DFT results

## single O atom inserted into amorphous Ru37Ta37N26, results from individual cells averaged
DFT-r2SCAN results
remark: not checked against measurements; a learned potential made the glass
zero-point correction to the solution energy at the most stable site (from triplet O2 gas): 0.04 eV

## single F atom inserted into amorphous W2N, results from individual cells averaged
DFT-r2SCAN results
remark: not checked against measurements; the glass itself settled at a site, which makes this unsure; a most stable site has a host atom moved to another place, and a lower one may have been missed; a cell of the glass isn't fully settled; a learned potential made the glass
zero-point correction to the solution energy at the most stable site (from F2 gas): 0.02 eV

## single N atom inserted into amorphous Ti42Si8N50, results from individual cells averaged
DFT-r2SCAN results
remark: not checked against measurements; the glass itself settled at a site, which makes this unsure; a most stable site has a host atom moved to another place, and a lower one may have been missed; a learned potential made the glass
zero-point correction to the solution energy at the most stable site (from N2 gas): 0.02 eV